Task: estimate the HSE06 hybrid DFT result for NaYIn2Br6 in R3.
Answer: calculated bandgap 4.34 eV

Q: What does optPBE-vdW give for Hg2MgSTe2 in I-4m2, #119 (remark: doubtful: the gap is so narrow that the bands may be crossed or inverted)?
A: The calculated bandgap is 0.11 eV.

Q: What does HSE06+D3(BJ) give for C10H24P2O4 in C2/m, #12?
A: The calculated bandgap is 4.84 eV.

Q: What does HSE06 hybrid DFT give for Sc5AsS4 in Immm, #71?
A: The calculated bandgap is 0.00 eV.

Task: estimate the TM result for Fe5Ga2Si in I4/mmm, #139 (+1.5% biaxial strain in the (001) plane).
Answer: calculated bandgap 0.00 eV

Q: What does HSE06 hybrid DFT give for AgZnNbO4 in I-4, #82?
A: The calculated bandgap is 3.72 eV.

Task: estimate the MN15-L result for Ag5Li3 in P4/mmm, #123 (at 3 GPa).
Answer: calculated bandgap 0.00 eV

Q: What does SCAN give for WMoSTe3 in P3m1, #156?
A: The calculated bandgap is 0.00 eV.

Q: What does PBEsol+DMFT give for Ba2RhPdSn4 in Amm2, #38 (at 6 GPa)?
A: The calculated bandgap is 0.00 eV.

Task: estimate the MGGAC result for Cs2NaScCl6 double perovskite in Fm-3m.
Answer: calculated bandgap 4.84 eV

Q: What does r2SCAN meta-GGA give for FePtNi3 in Imm2, #44 (on the lattice of FeCoNi3)?
A: The calculated bandgap is 0.00 eV.

Task: estimate the HSE06 hybrid DFT result for HgZn6S7 in R3m, #160.
Answer: calculated bandgap 2.01 eV

Q: What does r2SCAN0 give for ordered Si0.75Ge0.25C in Amm2, #38 (at 6 GPa)?
A: The calculated bandgap is 3.76 eV.

Q: What does r2SCAN meta-GGA give for In3GaSe3S in Cm, #8 (+2% biaxial strain in the (100) plane, other dimensions held)?
A: The calculated bandgap is 0.77 eV.

Task: estimate the HSE06 hybrid DFT result for Sn2TiTe2Se4 in C2/m (-3% biaxial strain in the (001) plane, other dimensions held).
Answer: calculated bandgap 0.00 eV

Task: estimate the PBEsol+DMFT result for FeSe4 in C2/m, #12 (on the lattice of RuSe4).
Answer: calculated bandgap 0.00 eV